Simulation summary

Silver replacing niobium in NbS (niobium monosulfide) in P3m1, No. 156 (1 in 18) was studied in r²SCAN, where its density of states within about 0.4 eV of the Fermi energy equals 0.544 states/eV per atom. RhPt₄Cu₇ in P3̄m1, No. 164 was studied in r²SCAN, where its density of states within about 0.4 eV of the Fermi energy equals 0.531 states/eV per atom. Ta4Cr3C7 in R3 was studied in r²SCAN, where its density of states within about 0.4 eV of the Fermi energy equals 0.260 states/eV per atom, its spin polarization around the Fermi energy equals 10.70 % and its highest spin moment of any atom equals 2.362 Bohr magnetons. Mercury replacing gallium in HfTi₂Ga₂ in P4/mbm, No. 127 (25% Hg) was studied in OFR2, where its density of states within about 0.4 eV of the Fermi energy equals 1.042 states/eV per atom. Germanium replacing aluminum (6-fold site) in Cu₂Al₃ in P3̄m1, No. 164 (1 in 18) was studied in GGA-PBEsol, where its density of states within about 0.4 eV of the Fermi energy equals 0.281 states/eV per atom. Within HSE, platinum replacing vanadium in L12 VCo₃ (1 in 8) is found to have a density of states within about 0.4 eV of the Fermi energy of 0.475 states/eV per atom. Within r²SCAN, copper replacing magnesium in MgHfZn₂ in Fm3̄m, No. 225 (1 in 8) is found to have a density of states within about 0.4 eV of the Fermi energy of 0.291 states/eV per atom. Sc2SnS4 in P4/mmm was studied in r²SCAN, where its density of states within about 0.4 eV of the Fermi energy equals 0.282 states/eV per atom. Within r²SCAN, Os substituting for Fe (site 2 of 3) in Fe6GaSi in P4/mmm (16.7% Os) is found to have a density of states within about 0.4 eV of the Fermi energy of 0.716 states/eV per atom, a spin polarization around the Fermi energy of -35.38 %, a net spin magnetisation per cell of 12.8 Bohr magnetons and a highest spin moment of any atom of 2.615 Bohr magnetons. Within HISS, Mg₄FePt₅Pd₄ in Cm, No. 8 (middle pair) is found to have a density of states within about 0.4 eV of the Fermi energy of 0.305 states/eV per atom, a spin polarization around the Fermi energy of -6.27 %, a net spin magnetisation per cell of 7.829 Bohr magnetons and a highest spin moment of any atom of 3.642 Bohr magnetons. The neutral hydrogen interstitial in IrNi₂Ge in P4/mmm, No. 123 (32-atom cell) was studied in BEEF-vdW, where its density of states within about 0.4 eV of the Fermi energy equals 0.809 states/eV per atom. Within HSE, lead replacing molybdenum (site 4 of 4) in W₅Mo₇ in P2/m, No. 10 (1 in 14) is found to have a density of states within about 0.4 eV of the Fermi energy of 0.396 states/eV per atom. A neutral barium-site vacancy in BaPd₂Al₅ in Immm, No. 71 (32-atom cell) was studied in HSE, where its density of states within about 0.4 eV of the Fermi energy equals 0.323 states/eV per atom. Within HSE, a neutral manganese-site vacancy in Hf₃MnIr₂ in P4/mmm, No. 123 (24-atom cell) is found to have a density of states within about 0.4 eV of the Fermi energy of 0.348 states/eV per atom. Ta₂VW₃ in P4/mmm, No. 123 was studied in HSE, where its density of states within about 0.4 eV of the Fermi energy equals 0.675 states/eV per atom. A neutral aluminum-site vacancy (next to 3 Co and 3 Cu) in Hf₂CoCu₃Al₂ in P3m1, No. 156 (32-atom cell) was studied in HSEsol, where its density of states within about 0.4 eV of the Fermi energy equals 0.420 states/eV per atom. Within r²SCAN, Ti₂VS₃ in P6₃22, No. 182 is found to have a density of states within about 0.4 eV of the Fermi energy of 0.677 states/eV per atom and an E_mix (ref. TiS and VS, both P63/mmc) of 1.788 meV per atom. Within HSE, Ti substituting for Ta in TaNbW2 in P4/mmm (1 in 8) is found to have a density of states within about 0.4 eV of the Fermi energy of 0.709 states/eV per atom. Within AM05, magnesium replacing zinc (6-fold site) in ScZn₂ in P6₃/mmc, No. 194 (1 in 24) is found to have a density of states within about 0.4 eV of the Fermi energy of 0.886 states/eV per atom. L12 AuCu3 in Pm-3m was studied in r²SCAN+D3(BJ), where its density of states within about 0.4 eV of the Fermi energy equals 0.269 states/eV per atom. Within HSE, a neutral tantalum-on-selenium antisite defect in TaNb₄Se₂S₂ in C2/m, No. 12 (27-atom cell) is found to have a density of states within about 0.4 eV of the Fermi energy of 0.416 states/eV per atom. Titanium replacing tantalum in TaCoSi in Pnma, No. 62 (1 in 8) was studied in HSEsol, where its density of states within about 0.4 eV of the Fermi energy equals 0.253 states/eV per atom. Within LDA, zirconium replacing titanium in Ti₂In₅ in P4/mbm, No. 127 (25% Zr) is found to have a density of states within about 0.4 eV of the Fermi energy of 0.669 states/eV per atom. Zirconium replacing niobium in Nb₂Cu₃Al in P6₃/mmc, No. 194 (1 in 12) was studied in HSE, where its density of states within about 0.4 eV of the Fermi energy equals 0.515 states/eV per atom, its spin polarization around the Fermi energy equals -33.85 %, its net spin magnetisation per cell equals 11.04 Bohr magnetons and its highest spin moment of any atom equals 1.333 Bohr magnetons. A neutral sulfur-site vacancy (site 1 of 6) in Nb₂Pt₃S₆Se₄ in P3m1, No. 156 (45-atom cell) was studied in r²SCAN+D3(BJ), where its density of states within about 0.4 eV of the Fermi energy equals 0.230 states/eV per atom. Within LDA, CdAg₅Al₁₀ in Cm, No. 8 (far pair) is found to have a density of states within about 0.4 eV of the Fermi energy of 0.341 states/eV per atom. Within r²SCAN, platinum replacing palladium (next to 8 Pd, 1 Ru and 5 Ti) in Ti₃RuPd₄ in P4/mmm, No. 123 (1 in 16) is found to have a density of states within about 0.4 eV of the Fermi energy of 0.497 states/eV per atom. Within GGA-PBEsol, lithium replacing copper (site 5 of 5) in PtCu₅ in Cm, No. 8 (1 in 30) is found to have a density of states within about 0.4 eV of the Fermi energy of 0.383 states/eV per atom. ZrFeCo₄ in F4̄3m, No. 216 was studied in GGA-PBEsol, where its density of states within about 0.4 eV of the Fermi energy equals 1.229 states/eV per atom, its spin polarization around the Fermi energy equals -61.88 % and its highest spin moment of any atom equals 2.751 Bohr magnetons. Thallium replacing indium in La₃In₄Ge in I4/mcm, No. 140 (1 in 16) was studied in r²SCAN (remark: doubtful: the cells may differ in a second way, such as a distortion that only some of them made, so their differences needn't come from the stated change), where its density of states within about 0.4 eV of the Fermi energy equals 0.602 states/eV per atom. Within r²SCAN, a neutral niobium-on-zirconium antisite defect (site 1 of 2) in HfZr₂NbN₄ in I4̄m2, No. 119 (32-atom cell) is found to have a density of states within about 0.4 eV of the Fermi energy of 0.382 states/eV per atom. Tantalum replacing niobium (next to 3 Nb, 1 Ru and 12 V) in Nb₃V₈Ru in R3m, No. 160 (16.7% Ta) was studied in HSE, where its density of states within about 0.4 eV of the Fermi energy equals 0.468 states/eV per atom.